Computed values

According to r2SCAN, a BeZn2O3(310) slab (space group Cmc21, orthorhombic) has a surface energy of 1.22 J/m².
At the r2SCAN level, BaCa2Cd6P6 (space group P-31m) shows an electrons' distance to the next band at their edge of 0.22 eV, a holes' least distance to the next band, among the states near their edge of 0.00 eV, a hole mass in the lightest direction of 0.35 mₑ, a hole mass in the heaviest direction of 0.72 mₑ, a distance from the holes' edge to the other spin's of 0.00 eV and a holes' distance to the next band at their edge of 0.00 eV.
According to r2SCAN, a Nb3BaO6(0001) slab (space group P6322, hexagonal) has a surface energy of 0.95 J/m².
According to Boltzmann equation in r2SCAN+rVV10, SnAlAuTe4 (space group Imma, orthorhombic) (remark: without scattering by electrons; metallic, and in good metals electrons carry most of the heat; the lattice part leaves out scattering by electrons, so may be too high) has a ratio of the best direction's lattice thermal conductivity to the worst's at 300 K by the Boltzmann equation in r2SCAN of 2.25, a lattice thermal conductivity in its worst direction at 300 K by the Boltzmann equation in r2SCAN of 0.39 W/(m K) and a mean lattice thermal conductivity at 300 K by the Boltzmann equation in r2SCAN of 0.65 W/(m K).
At the r2SCAN level, the (110) surface of Sr2LaTa3O11 (space group Pn-3) (another cut) (remark: may be polar) shows a surface energy of 1.28 J/m².
According to rev-vdW-DF2, BiSbAsTe3SI (space group Pm) has a formation energy of -0.19 eV per atom.
According to r2SCAN, Sn3Ir2 (space group P-3m1, trigonal) has a volume of 19.9 Å³ per atom.
According to r2SCAN, Nb3SiO6F6 (space group Im-3m, cubic) has a formation energy of -2.96 eV per atom.